At the DFT-PBEsol level, CaRhSi2 in Cmcm, no. 63 shows an ω_ln of 10.6 meV, a clean-limit London penetration depth of 52 nm, a clean-limit coherence length of 106 nm, a superconducting gap variation over the Fermi surface of 62 % and a λ × mean-squared phonon energy of 269 meV².
According to DFT-PBEsol, Ba2Al2GeSi in P-6m2, no. 187 has an ω_ln of 7.0 meV, a clean-limit London penetration depth of 87 nm, a clean-limit coherence length of 37 nm, a superconducting gap variation over the Fermi surface of 32 % and a λ × mean-squared phonon energy of 163 meV².
According to DFT-PBEsol, BaAg2 in Imma, no. 74 has an ω_ln of 8.2 meV and a λ × mean-squared phonon energy of 17 meV².
At the DFT-PBEsol level, La5Mg in Cmmm, no. 65 shows an ω_ln of 6.2 meV, a clean-limit London penetration depth of 94 nm, a clean-limit coherence length of 19 nm, a superconducting gap variation over the Fermi surface of 24 % and a λ × mean-squared phonon energy of 80 meV².
According to DFT-PBEsol, Ac2NiPd in Amm2, no. 38 has an ω_ln of 7.7 meV, a clean-limit London penetration depth of 49 nm, a clean-limit coherence length of 3371 nm and a λ × mean-squared phonon energy of 33 meV².
According to DFT-PBEsol, SrSn5 in P6/mmm, no. 191 has an ω_ln of 6.0 meV, a clean-limit London penetration depth of 42 nm, a clean-limit coherence length of 152 nm, a superconducting gap variation over the Fermi surface of 35 % and a λ × mean-squared phonon energy of 66 meV².
At the DFT-PBEsol level, Na2PdAg3 in R-3m, no. 166 shows an ω_ln of 10.4 meV and a λ × mean-squared phonon energy of 23 meV².
At the DFT-PBEsol level, AgAu3Bi2 in R-3m, no. 166 shows an ω_ln of 5.6 meV, a clean-limit London penetration depth of 54 nm, a clean-limit coherence length of 1707 nm and a λ × mean-squared phonon energy of 23 meV².
According to DFT-PBEsol, YCuPb in P63mc, no. 186 has an ω_ln of 12.3 meV and a λ × mean-squared phonon energy of 17 meV².
At the DFT-PBEsol level, AuBe5-type ZrCu5 shows an ω_ln of 15.7 meV, a clean-limit London penetration depth of 59 nm, a clean-limit coherence length of 362 nm, a superconducting gap variation over the Fermi surface of 52 % and a λ × mean-squared phonon energy of 155 meV².
At the DFT-PBEsol level, L10 PtZn shows an ω_ln of 12.1 meV and a λ × mean-squared phonon energy of 33 meV².
At the DFT-PBEsol level, BaRh2P2 in I4/mmm, no. 139 shows an ω_ln of 17.1 meV, a clean-limit London penetration depth of 56 nm, a clean-limit coherence length of 415 nm, a superconducting gap variation over the Fermi surface of 94 % and a λ × mean-squared phonon energy of 275 meV².
According to DFT (r2SCAN), beryllium in P-3m1, no. 164 has an ω_ln of 60.2 meV and a λ_ep⟨(ħω)²⟩ with the r²SCAN functional of 506 meV².
According to DFT-PBEsol, ReBe4Si in F-43m, no. 216 has an ω_ln of 28.8 meV, a clean-limit London penetration depth of 52 nm, a clean-limit coherence length of 61 nm, a superconducting gap variation over the Fermi surface of 56 % and a λ × mean-squared phonon energy of 1220 meV².
At the DFT-PBEsol level, ThSn in Fm-3m, no. 225 shows an ω_ln of 10.4 meV and a λ × mean-squared phonon energy of 17 meV².
According to DFT-PBEsol, LuAuGe in P63mc, no. 186 has an ω_ln of 9.4 meV and a λ × mean-squared phonon energy of 24 meV².
At the DFT-PBEsol level, Li2PdP in F-43m, no. 216 shows an ω_ln of 13.5 meV, a clean-limit London penetration depth of 44 nm, a clean-limit coherence length of 115 nm, a superconducting gap variation over the Fermi surface of 31 % and a λ × mean-squared phonon energy of 339 meV².
At the DFT-PBEsol level, ScMo2AlC2 in P63/mmc shows an ω_ln of 27.9 meV, a clean-limit London penetration depth of 78 nm, a clean-limit coherence length of 658 nm and a λ × mean-squared phonon energy of 721 meV².
At the DFT-PBEsol level, perovskite CaPdH3 shows an ω_ln of 68.4 meV and a λ × mean-squared phonon energy of 2250 meV².
According to DFT-PBEsol, LuGe3 in Cmcm, no. 63 has an ω_ln of 14.1 meV, a clean-limit London penetration depth of 44 nm, a clean-limit coherence length of 654 nm, a superconducting gap variation over the Fermi surface of 63 % and a λ × mean-squared phonon energy of 133 meV².
According to DFT-PBEsol, La3Al in Pm-3m has an ω_ln of 7.4 meV, a clean-limit London penetration depth of 72 nm, a clean-limit coherence length of 16 nm, a superconducting gap variation over the Fermi surface of 20 % and a λ × mean-squared phonon energy of 124 meV².
According to DFT-PBEsol, ThBeGa2B in I4mm, no. 107 has an ω_ln of 23.3 meV, a clean-limit London penetration depth of 49 nm, a clean-limit coherence length of 1324 nm and a λ × mean-squared phonon energy of 424 meV².
At the DFT-PBEsol level, hexagonal zirconium monophosphide shows an ω_ln of 21.4 meV and a λ × mean-squared phonon energy of 168 meV².
According to DFT-PBEsol, LaPdSi3 in I4mm, no. 107 has an ω_ln of 19.5 meV, a clean-limit London penetration depth of 51 nm, a clean-limit coherence length of 2040 nm and a λ × mean-squared phonon energy of 256 meV².
At the DFT-PBEsol level, LaBN in Cmcm, no. 63 shows an ω_ln of 31.3 meV, a clean-limit London penetration depth of 57 nm, a clean-limit coherence length of 90 nm, a superconducting gap variation over the Fermi surface of 50 % and a λ × mean-squared phonon energy of 1231 meV².
At the DFT-PBEsol level, TiMo in Imma, no. 74 shows an ω_ln of 19.0 meV, a clean-limit London penetration depth of 47 nm, a clean-limit coherence length of 53 nm, a superconducting gap variation over the Fermi surface of 48 % and a λ × mean-squared phonon energy of 348 meV².
At the DFT-PBEsol level, Rb4BaSrAg2 in R3m, no. 160 shows an ω_ln of 5.2 meV and a λ × mean-squared phonon energy of 8 meV².
According to DFT-PBEsol, BaLaSi4 in I-4m2, no. 119 has an ω_ln of 19.5 meV, a clean-limit London penetration depth of 61 nm, a clean-limit coherence length of 233 nm, a superconducting gap variation over the Fermi surface of 29 % and a λ × mean-squared phonon energy of 323 meV².
At the DFT-PBEsol level, NaBaAu4 in P6/mmm, no. 191 shows an ω_ln of 6.5 meV and a λ × mean-squared phonon energy of 20 meV².
At the DFT-PBEsol level, CaLaSi4 in I-4m2, no. 119 shows an ω_ln of 20.2 meV, a clean-limit London penetration depth of 57 nm, a clean-limit coherence length of 581 nm, a superconducting gap variation over the Fermi surface of 29 % and a λ × mean-squared phonon energy of 316 meV².
According to DFT (r2SCAN), Zr6RuBiSe in P-6, no. 174 has an ω_ln of 12.9 meV, a clean-limit London penetration depth (r2SCAN) of 78 nm, a clean-limit coherence length (r2SCAN) of 124 nm, a r2SCAN superconducting gap anisotropy on the Fermi surface of 41 % and a λ_ep⟨(ħω)²⟩ with the r²SCAN functional of 142 meV².
At the DFT (r2SCAN) level, Ti2Cu2SiP in Pmc21, no. 26 shows an ω_ln of 25.2 meV and a λ_ep⟨(ħω)²⟩ with the r²SCAN functional of 252 meV².